With r2SCAN + transition-state theory with r2SCAN vibrations, we obtain for ScSi (space group Cmcm) (0.2 at.% excess Si) (remark: this method missed its lab check on diffusion in compounds; a lower path may exist) an activation energy for net-transport (non-tracer) diffusion of Sc along the c axis at 300 °C of 2.13 eV, a log10 of the mass-transport (non-tracer) diffusion coefficient of Sc along the c axis in cm²/s at 100 °C of -34.3, a log10 of the mass-transport (non-tracer) diffusion coefficient of Sc along the c axis in cm²/s at 300 °C of -24.2, a log10 of the mass-transport (non-tracer) diffusion coefficient of Sc along the c axis in cm²/s at 400 °C of -21.4, an Arrhenius pre-exponential term for net Sc transport diffusivity along [001], not tracer diffusivity of 3e-06 cm²/s and a V_a of D_Sc parallel to the c-axis (net-transport diffusivity, not tracer) of 1.29 atomic volumes.